Computed values

PBE0-D4//rev-vdW-DF2 gives solid MoSn(tBu)2(C5H5)(Me)(CO)3 (molecular crystal, space group C2/c, 4 formula units per primitive cell) (remark: the same calculation in rev-vdW-DF2 missed its lab check on differences between like compounds) a magnitude of the static lattice energy (vibrations neglected) of 106.6 kJ/mol, an approximate solid-to-gas enthalpy change at 298 K (static energy change − 2RT) of 101.6 kJ/mol and a ΔE_disp (D4 part of the static sublimation energy) of 114.2 kJ/mol.

PBE0-D4//rev-vdW-DF2 gives solid Ti(C9H16NO2)2(NEt2)2 (C9H16NO2 has SMILES COCCCN=C(C)C=C(C)[O-]) (molecular crystal, space group C2/c, 2 formula units per primitive cell, hypothetical packing copied from the Zr analogue) (remark: the same calculation in rev-vdW-DF2 missed its lab check on differences between like compounds) a magnitude of the static lattice energy (vibrations neglected) of 129.5 kJ/mol, an approximate solid-to-gas enthalpy change at 298 K (static energy change − 2RT) of 124.6 kJ/mol and a ΔE_disp (D4 part of the static sublimation energy) of 158.2 kJ/mol.

r²SCAN+rVV10//rev-vdW-DF2 predicts that solid Fe(phen)2(CNS)2 (molecular crystal, space group Pbcn, 4 formula units per primitive cell) (remark: the same calculation in rev-vdW-DF2 missed its lab check on differences between like compounds) has a magnitude of the static lattice energy (vibrations neglected) of 278.3 kJ/mol and an approximate solid-to-gas enthalpy change at 298 K (static energy change − 2RT) of 273.3 kJ/mol.

r²SCAN-D4//rev-vdW-DF2 predicts that the reaction Cu4(O2CCF3)4(cr) = Cu4(O2CCF3)4(g) (molecular crystal, space group P21/c, 4 formula units per primitive cell, an ordered model of a disordered crystal) (remark: the same calculation in rev-vdW-DF2 missed its lab check on differences between like compounds) has a magnitude of the static lattice energy (vibrations neglected) of 167.2 kJ/mol, an approximate solid-to-gas enthalpy change at 298 K (static energy change − 2RT) of 162.3 kJ/mol and a ΔE_disp (D4 part of the static sublimation energy) of 84.0 kJ/mol.

r²SCAN+rVV10//rev-vdW-DF2 gives solid-phase Ru(GeCl3)2(CO)4 (molecular crystal, space group P21/c, 2 formula units per primitive cell) (remark: the same calculation in rev-vdW-DF2 missed its lab check on differences between like compounds) a magnitude of the static lattice energy (vibrations neglected) of 124.2 kJ/mol and a Δ_subH at 298 K of 118.4 kJ/mol.

PBE0-D4//rev-vdW-DF2 gives solid C16H48SeSi8 (SMILES C[Si](C)(C)[Si]1([Si](C)(C)C)[Se][Si]([Si](C)(C)C)([Si](C)(C)C)[Si](C)(C)[Si]1(C)C) (molecular crystal, space group P2/c, 2 formula units per primitive cell) (remark: the same calculation in rev-vdW-DF2 missed its lab check on differences between like compounds) a magnitude of the static lattice energy (vibrations neglected) of 120.2 kJ/mol, an approximate solid-to-gas enthalpy change at 298 K (static energy change − 2RT) of 115.3 kJ/mol and a ΔE_disp (D4 part of the static sublimation energy) of 145.7 kJ/mol.

r²SCAN+rVV10//rev-vdW-DF2 gives solid W(C12H21N2)2(NtBu)O (C12H21N2 has SMILES Cc1c(C(C)(C)C)n[n-]c1C(C)(C)C) (molecular crystal, space group P-1, 4 formula units per primitive cell, hypothetical packing copied from the Mo analogue) (remark: the same calculation in rev-vdW-DF2 missed its lab check on differences between like compounds) a magnitude of the static lattice energy (vibrations neglected) of 170.5 kJ/mol and an approximate solid-to-gas enthalpy change at 298 K (static energy change − 2RT) of 165.6 kJ/mol.

r²SCAN-D4//rev-vdW-DF2 gives solid Fe(C4H6O2)(CO)4 (C4H6O2 has SMILES C=CC(=O)OC) (molecular crystal, space group P21/c, 4 formula units per primitive cell) (remark: the same calculation in rev-vdW-DF2 missed its lab check on differences between like compounds) a magnitude of the static lattice energy (vibrations neglected) of 88.9 kJ/mol, an approximate solid-to-gas enthalpy change at 298 K (static energy change − 2RT) of 84.0 kJ/mol and a ΔE_disp (D4 part of the static sublimation energy) of 47.8 kJ/mol.

rev-vdW-DF2 gives solid Cr(C15H22)(CO)3 (C15H22 has SMILES Cc1ccc2c(c1)C(C)(C)CCCC2C) (molecular crystal, space group P212121, 4 formula units per primitive cell) (remark: this method missed its lab check on differences between like compounds; this functional's sublimation energies depend on the pseudopotentials) a magnitude of the static lattice energy (vibrations neglected) of 125.9 kJ/mol, an approximate solid-to-gas enthalpy change at 298 K (static energy change − 2RT) of 121.0 kJ/mol, an energy required to separate the crystal into isolated molecules frozen at their crystal geometry of 129.5 kJ/mol and a single-molecule energy change on optimisation in vacuo from the solid-state geometry of -3.6 kJ/mol.

r²SCAN-D4//rev-vdW-DF2 predicts that the sublimation Hf2(C6H15NSi)2(NMe2)4(s) → Hf2(C6H15NSi)2(NMe2)4(g) (C6H15NSi has SMILES CC[Si]([N-2])(CC)CC) (molecular crystal, space group P21/c, 2 formula units per primitive cell, hypothetical packing copied from the Ti analogue) (remark: the same calculation in rev-vdW-DF2 missed its lab check on differences between like compounds) has a magnitude of the static lattice energy (vibrations neglected) of 135.1 kJ/mol, a Δ_subH at 298 K of 132.7 kJ/mol and a ΔE_disp (D4 part of the static sublimation energy) of 94.3 kJ/mol.

r²SCAN+rVV10//rev-vdW-DF2 predicts that solid Al(hmds)2(C7H13N)H (C7H13N has SMILES C1CN2CCC1CC2) (molecular crystal, space group P-1, 2 formula units per primitive cell, hypothetical packing copied from the Ga analogue) (remark: the same calculation in rev-vdW-DF2 missed its lab check on differences between like compounds) has a magnitude of the static lattice energy (vibrations neglected) of 146.7 kJ/mol and a Δ_subH at 298 K of 144.2 kJ/mol.

r²SCAN-D4//rev-vdW-DF2 predicts that solid Al2Mg(acac)4(OiPr)4 (molecular crystal, space group Ccce, 2 formula units per primitive cell) (remark: the same calculation in rev-vdW-DF2 missed its lab check on differences between like compounds) has a magnitude of the static lattice energy (vibrations neglected) of 169.0 kJ/mol, a Δ_subH at 298 K of 166.6 kJ/mol and a ΔE_disp (D4 part of the static sublimation energy) of 126.0 kJ/mol.

r²SCAN+rVV10//rev-vdW-DF2 gives solid Ti(C9H15N2)(C5H5)Cl2 (C9H15N2 has SMILES CC(C)c1cc(C(C)C)[n-]n1) (molecular crystal, space group P21/c, 12 formula units per primitive cell) (remark: the same calculation in rev-vdW-DF2 missed its lab check on differences between like compounds) a magnitude of the static lattice energy (vibrations neglected) of 132.6 kJ/mol and an approximate solid-to-gas enthalpy change at 298 K (static energy change − 2RT) of 127.7 kJ/mol.

r²SCAN-D4//rev-vdW-DF2 gives the sublimation Nb2(C3H9NSi)2(NMe2)6(s) → Nb2(C3H9NSi)2(NMe2)6(g) (C3H9NSi has SMILES C[Si](C)(C)[N-2]) (molecular crystal, space group P-1, 6 formula units per primitive cell, hypothetical packing copied from the Ta analogue) (remark: the same calculation in rev-vdW-DF2 missed its lab check on differences between like compounds) a magnitude of the static lattice energy (vibrations neglected) of 121.1 kJ/mol, an approximate solid-to-gas enthalpy change at 298 K (static energy change − 2RT) of 116.1 kJ/mol and a ΔE_disp (D4 part of the static sublimation energy) of 88.6 kJ/mol.

PBE0-D4//rev-vdW-DF2 gives solid Sc(C5H4SiMe3)3 (C5H4SiMe3 has SMILES C[Si](C)(C)c1cc[cH-]c1) (molecular crystal, space group Pbca, 8 formula units per primitive cell, hypothetical packing copied from the Lu analogue) (remark: the same calculation in rev-vdW-DF2 missed its lab check on differences between like compounds) a magnitude of the static lattice energy (vibrations neglected) of 127.7 kJ/mol, an approximate solid-to-gas enthalpy change at 298 K (static energy change − 2RT) of 122.7 kJ/mol and a ΔE_disp (D4 part of the static sublimation energy) of 155.8 kJ/mol.

r²SCAN+rVV10//rev-vdW-DF2 gives solid Sc(C12H24N3)3 (C12H24N3 has SMILES CC(C)N=C([N-]C(C)C)N1CCCCC1) (molecular crystal, space group P-1, 2 formula units per primitive cell, hypothetical packing copied from the Ce analogue) (remark: the same calculation in rev-vdW-DF2 missed its lab check on differences between like compounds) a magnitude of the static lattice energy (vibrations neglected) of 183.7 kJ/mol and an approximate solid-to-gas enthalpy change at 298 K (static energy change − 2RT) of 178.7 kJ/mol.

PBE0-D4//rev-vdW-DF2 predicts that solid Sm(C4H14NSi2)3(thf)2 (C4H14NSi2 has SMILES C[SiH](C)[N-][SiH](C)C) (molecular crystal, space group P21/c, 4 formula units per primitive cell) (remark: the same calculation in rev-vdW-DF2 missed its lab check on differences between like compounds) has a magnitude of the static lattice energy (vibrations neglected) of 146.8 kJ/mol, an approximate solid-to-gas enthalpy change at 298 K (static energy change − 2RT) of 141.8 kJ/mol and a ΔE_disp (D4 part of the static sublimation energy) of 168.4 kJ/mol.

r²SCAN-D4//rev-vdW-DF2 gives Ni(C7H18P2)2 (solid, SMILES for C7H18P2: CP(C)CCCP(C)C) (molecular crystal, space group C2/c, 2 formula units per primitive cell) (remark: the same calculation in rev-vdW-DF2 missed its lab check on differences between like compounds) a magnitude of the static lattice energy (vibrations neglected) of 106.6 kJ/mol, an approximate solid-to-gas enthalpy change at 298 K (static energy change − 2RT) of 101.7 kJ/mol and a ΔE_disp (D4 part of the static sublimation energy) of 81.4 kJ/mol.

r²SCAN-D4//rev-vdW-DF2 gives solid Y(bipy)(hfac)3 (molecular crystal, space group P21/c, 8 formula units per primitive cell, hypothetical packing copied from the Dy analogue, an ordered model of a disordered crystal) (remark: the same calculation in rev-vdW-DF2 missed its lab check on differences between like compounds) a magnitude of the static lattice energy (vibrations neglected) of 160.7 kJ/mol, an approximate solid-to-gas enthalpy change at 298 K (static energy change − 2RT) of 155.7 kJ/mol and a ΔE_disp (D4 part of the static sublimation energy) of 104.1 kJ/mol.

r²SCAN-D4//rev-vdW-DF2 predicts that solid Os(C18H30)(cod) (C18H30 has SMILES CCc1c(CC)c(CC)c(CC)c(CC)c1CC) (molecular crystal, space group P-1, 2 formula units per primitive cell, hypothetical packing copied from the Ru analogue) (remark: the same calculation in rev-vdW-DF2 missed its lab check on differences between like compounds) has a magnitude of the static lattice energy (vibrations neglected) of 131.4 kJ/mol, an approximate solid-to-gas enthalpy change at 298 K (static energy change − 2RT) of 126.4 kJ/mol and a ΔE_disp (D4 part of the static sublimation energy) of 94.6 kJ/mol.

r²SCAN-D4//rev-vdW-DF2 predicts that the sublimation Al2(C7H16NO)2(tBu)4(s) → Al2(C7H16NO)2(tBu)4(g) (C7H16NO has SMILES CC(C)(C)NCCC[O-]) (molecular crystal, space group C2/c, 4 formula units per primitive cell, hypothetical packing copied from the Ga analogue, an ordered model of a disordered crystal) (remark: the same calculation in rev-vdW-DF2 missed its lab check on differences between like compounds) has a magnitude of the static lattice energy (vibrations neglected) of 163.3 kJ/mol, an approximate solid-to-gas enthalpy change at 298 K (static energy change − 2RT) of 158.3 kJ/mol and a ΔE_disp (D4 part of the static sublimation energy) of 115.6 kJ/mol.

r²SCAN+rVV10//rev-vdW-DF2 gives solid Yb(hmds)2(tmeda) (molecular crystal, space group C2/c, 2 formula units per primitive cell) (remark: the same calculation in rev-vdW-DF2 missed its lab check on differences between like compounds) a magnitude of the static lattice energy (vibrations neglected) of 161.2 kJ/mol and an approximate solid-to-gas enthalpy change at 298 K (static energy change − 2RT) of 156.2 kJ/mol.

PBE0-D4//rev-vdW-DF2 gives solid Cr(C9H12O3)(CO)3 (C9H12O3 has SMILES COc1cc(OC)cc(OC)c1) (molecular crystal, space group R3c, 2 formula units per primitive cell) (remark: the same calculation in rev-vdW-DF2 missed its lab check on differences between like compounds) a magnitude of the static lattice energy (vibrations neglected) of 121.3 kJ/mol, a Δ_subH at 298 K of 114.5 kJ/mol and a ΔE_disp (D4 part of the static sublimation energy) of 103.8 kJ/mol.

rev-vdW-DF2 gives the sublimation 1/2 Ti2(C8H13O3)2(OiPr)6(s) → TiC17H34O6(g) (C8H13O3 has SMILES CC([O-])=CC(=O)OC(C)(C)C) (molecular crystal, space group P-1, 2 formula units per primitive cell, hypothetical packing copied from the Zr analogue) (remark: this method missed its lab check on differences between like compounds; this functional's sublimation energies depend on the pseudopotentials) a magnitude of the static lattice energy (vibrations neglected) of 135.9 kJ/mol and an approximate solid-to-gas enthalpy change at 298 K (static energy change − 2RT) of 130.9 kJ/mol.

rev-vdW-DF2 gives solid Fe(C10H14N)2 (C10H14N has SMILES c1cc[c-](CN2CCCC2)c1) (molecular crystal, space group Pbcn, 4 formula units per primitive cell) (remark: this method missed its lab check on differences between like compounds; this functional's sublimation energies depend on the pseudopotentials) a magnitude of the static lattice energy (vibrations neglected) of 154.3 kJ/mol, an approximate solid-to-gas enthalpy change at 298 K (static energy change − 2RT) of 149.3 kJ/mol, an energy required to separate the crystal into isolated molecules frozen at their crystal geometry of 159.4 kJ/mol and a single-molecule energy change on optimisation in vacuo from the solid-state geometry of -5.1 kJ/mol.

r²SCAN-D4//rev-vdW-DF2 predicts that the sublimation 1/2 Ga2(tBu)4(CH5N2)2(s) → GaC9H23N2(g) (CH5N2 has SMILES C[N-]N) (molecular crystal, space group P21/c, 2 formula units per primitive cell, hypothetical packing copied from the Al analogue, an ordered model of a disordered crystal) (remark: the same calculation in rev-vdW-DF2 missed its lab check on differences between like compounds) has a magnitude of the static lattice energy (vibrations neglected) of 147.2 kJ/mol and a Δ_subH at 298 K of 143.4 kJ/mol.

r²SCAN-D4//rev-vdW-DF2 gives solid Fe(C17H29)(C17H23) (C17H29 has SMILES CC(C)(C)c1cc(C(C)(C)C)[c-](C(C)(C)C)c1, C17H23 has SMILES CC(C)(C)c1c[c-](C(C)(C)C)c2ccccc12) (molecular crystal, space group P21/c, 4 formula units per primitive cell) (remark: the same calculation in rev-vdW-DF2 missed its lab check on differences between like compounds) a magnitude of the static lattice energy (vibrations neglected) of 126.2 kJ/mol, an approximate solid-to-gas enthalpy change at 298 K (static energy change − 2RT) of 121.2 kJ/mol and a ΔE_disp (D4 part of the static sublimation energy) of 97.0 kJ/mol.

r²SCAN+rVV10//rev-vdW-DF2 gives solid Ni(C12H15N2Si)2 (C12H15N2Si has SMILES C[Si](C)(C)[N-]c1cccc2cccnc12) (molecular crystal, space group C2/c, 4 formula units per primitive cell) (remark: the same calculation in rev-vdW-DF2 missed its lab check on differences between like compounds) a magnitude of the static lattice energy (vibrations neglected) of 165.8 kJ/mol and an approximate solid-to-gas enthalpy change at 298 K (static energy change − 2RT) of 160.8 kJ/mol.

PBE0-D4//rev-vdW-DF2 predicts that the sublimation 1/2 Ir2(cod)2Cl2(s) → IrC8ClH12(g) (molecular crystal, space group Pbca, 8 formula units per primitive cell) (remark: the same calculation in rev-vdW-DF2 missed its lab check on differences between like compounds) has a magnitude of the static lattice energy (vibrations neglected) of 196.5 kJ/mol and an approximate solid-to-gas enthalpy change at 298 K (static energy change − 2RT) of 191.5 kJ/mol.

r²SCAN+rVV10//rev-vdW-DF2 gives solid Ru(C5Me5)(CO)2Cl (molecular crystal, space group P-1, 2 formula units per primitive cell, an ordered model of a disordered crystal) (remark: the same calculation in rev-vdW-DF2 missed its lab check on differences between like compounds) a magnitude of the static lattice energy (vibrations neglected) of 122.9 kJ/mol and a Δ_subH at 298 K of 117.8 kJ/mol.

PBE0-D4//rev-vdW-DF2 gives the Mo(hfac)3 molecular crystal (molecular crystal, space group P-3, 6 formula units per primitive cell) (remark: the same calculation in rev-vdW-DF2 missed its lab check on differences between like compounds) a magnitude of the static lattice energy (vibrations neglected) of 110.7 kJ/mol, an approximate solid-to-gas enthalpy change at 298 K (static energy change − 2RT) of 105.8 kJ/mol and a ΔE_disp (D4 part of the static sublimation energy) of 131.9 kJ/mol.

rev-vdW-DF2 gives solid Hf(C7H14NO)4 (C7H14NO has SMILES CC(C)N=C([O-])C(C)C) (molecular crystal, space group P-1, 4 formula units per primitive cell, hypothetical packing copied from the Zr analogue) (remark: this method missed its lab check on differences between like compounds; this functional's sublimation energies depend on the pseudopotentials) a magnitude of the static lattice energy (vibrations neglected) of 156.6 kJ/mol, an approximate solid-to-gas enthalpy change at 298 K (static energy change − 2RT) of 151.7 kJ/mol, an energy required to separate the crystal into isolated molecules frozen at their crystal geometry of 168.3 kJ/mol and a single-molecule energy change on optimisation in vacuo from the solid-state geometry of -11.7 kJ/mol.